Simulation summary

compound	symmetry	method	polycrystalline shear modulus in the Voigt-Reuss-Hill approximation [GPa]	polycrystalline Young's modulus (Hill) [GPa]	single-crystal elastic constant C11 [GPa]	single-crystal elastic constant C12 [GPa]	single-crystal elastic constant C13 [GPa]	single-crystal elastic constant C33 [GPa]
AgV$_{2}$Sb$_{3}$	P-4m2	PET-OMat-S (machine-learned potential)	38.35	101.8	124.5	102.1	66.17	165.2